| crystal | space group | method | result |
|---|---|---|---|
| NdPtGa3 | I-4m2, #119 | DFT-r2SCAN | width of the hyperbolic range of photon energy 0.00 eV; chroma C* 7; lightness L* 74; redness a* 2; yellowness b* -7; least plasma energy over polarisations 5.01 eV |
| Ta5W | C2/m | r2SCAN+rVV10 | width of the hyperbolic range of photon energy 0.00 eV; chroma C* 3; lightness L* 72; redness a* 3; yellowness b* -1; least plasma energy over polarisations 6.05 eV |
| Hf6PtAl2 | P-62m, #189 | DFT-r2SCAN | width of the hyperbolic range of photon energy 0.00 eV; chroma C* 4; lightness L* 76; redness a* -1; yellowness b* -4; least plasma energy over polarisations 1.85 eV |
| ZrMoAl | Cmcm, #63 | DFT-r2SCAN | width of the hyperbolic range of photon energy 0.00 eV; chroma C* 4; lightness L* 81; redness a* 2; yellowness b* 4; least plasma energy over polarisations 3.19 eV |
| Zr4Al2S | Amm2 | r2SCAN+rVV10 | width of the hyperbolic range of photon energy 0.03 eV; chroma C* 2; lightness L* 75; redness a* 1; yellowness b* 2; least plasma energy over polarisations 1.37 eV |
| Zr10C9 | C2/c, #15 | DFT-r2SCAN | width of the hyperbolic range of photon energy 0.00 eV; chroma C* 3; lightness L* 72; redness a* 0.00; yellowness b* 3; least plasma energy over polarisations 2.05 eV |
| XA-type Fe2CoSi | - | DFT-r2SCAN | width of the hyperbolic range of photon energy 0.00 eV; chroma C* 3; lightness L* 83; redness a* 0.00; yellowness b* 3; least plasma energy over polarisations 5.28 eV |
| Sc7P3 | P63mc | r2SCAN+rVV10 | width of the hyperbolic range of photon energy 0.00 eV; chroma C* 17; lightness L* 71; redness a* 6; yellowness b* 16; least plasma energy over polarisations 0.93 eV |
| ScGe2 | Cmmm, #65 | DFT-r2SCAN | width of the hyperbolic range of photon energy 0.00 eV; chroma C* 2; lightness L* 80; redness a* 0.00; yellowness b* 2; least plasma energy over polarisations 3.73 eV |
| RbSn2Sb2 | C2/m, #12 | r2SCAN+rVV10 | width of the hyperbolic range of photon energy 0.38 eV; chroma C* 8; lightness L* 71; redness a* 5; yellowness b* -6; least plasma energy over polarisations 0.83 eV |
| FeB | Cmcm, #63 | DFT-r2SCAN | width of the hyperbolic range of photon energy 0.00 eV; chroma C* 2; lightness L* 74; redness a* 2; yellowness b* 1; least plasma energy over polarisations 4.92 eV |
| Y2In | P63/mmc | r2SCAN+rVV10 | width of the hyperbolic range of photon energy 0.00 eV; chroma C* 4; lightness L* 74; redness a* 2; yellowness b* 3; least plasma energy over polarisations 0.83 eV |
| Ba9In4 | I4/m, #87 | DFT-r2SCAN | width of the hyperbolic range of photon energy 0.00 eV; chroma C* 3; lightness L* 74; redness a* -1; yellowness b* 3; least plasma energy over polarisations 1.43 eV |
| MnCo5Ga6 | Immm | DFT-r2SCAN | width of the hyperbolic range of photon energy 0.00 eV; chroma C* 7; lightness L* 75.1; redness a* 0.00; yellowness b* 7; least plasma energy over polarisations 1.54 eV |
| Ga4BiSb3 | P-43m, #215 | r2SCAN+rVV10 | width of the hyperbolic range of photon energy 0.00 eV; chroma C* 3; lightness L* 71; redness a* 2; yellowness b* 3; share of sunlight that a flat surface absorbs 56 % |
| Sc5Co2In4 | Pbam, #55 | DFT-r2SCAN | width of the hyperbolic range of photon energy 0.00 eV; chroma C* 1; lightness L* 76; redness a* 1; yellowness b* -1; least plasma energy over polarisations 1.72 eV |
| L21 Co2MnAl | - | DFT-r2SCAN | width of the hyperbolic range of photon energy 0.00 eV; chroma C* 8; lightness L* 74; redness a* 0.00; yellowness b* -8; least plasma energy over polarisations 2.32 eV |
| Tm3Pd4Ge4 | Immm | DFT-r2SCAN | width of the hyperbolic range of photon energy 0.00 eV; chroma C* 1; lightness L* 73; redness a* 0.00; yellowness b* 1; least plasma energy over polarisations 2.59 eV |
| Ir3Si | I4/mcm, #140 | DFT-r2SCAN | width of the hyperbolic range of photon energy 0.00 eV; chroma C* 3; lightness L* 80; redness a* 3; yellowness b* -2; least plasma energy over polarisations 2.51 eV |
| PtSi2 | Pnnm, #58 | DFT-r2SCAN | width of the hyperbolic range of photon energy 0.00 eV; chroma C* 7; lightness L* 69; redness a* 0.00; yellowness b* -7; least plasma energy over polarisations 3.37 eV |
| Hf4AlC2 | P6_3/mmc, #194 | DFT-r2SCAN | width of the hyperbolic range of photon energy 0.00 eV; chroma C* 12; lightness L* 74; redness a* 2; yellowness b* 12; least plasma energy over polarisations 1.88 eV |
| Hf2S | P6_3/mmc, #194 | DFT-r2SCAN | width of the hyperbolic range of photon energy 0.00 eV; chroma C* 3; lightness L* 75.6; redness a* 1; yellowness b* 3; least plasma energy over polarisations 2.98 eV |
| KTa2Te4 | C2/m, #12 | DFT-r2SCAN | width of the hyperbolic range of photon energy 0.00 eV; chroma C* 2; lightness L* 63; redness a* 0.00; yellowness b* -2; least plasma energy over polarisations 0.92 eV |
| Bi3Sb | R3m, #160 | DFT-r2SCAN | width of the hyperbolic range of photon energy 0.00 eV; chroma C* 1; lightness L* 94; redness a* 0.00; yellowness b* 0.0; share of sunlight that a flat surface absorbs 20 % |